DFT results

Cd₃SSeTe (space group Imm2, #44) by PBEsol -> lowest zone-center optical phonon frequency (negative if imaginary) 34.18 cm⁻¹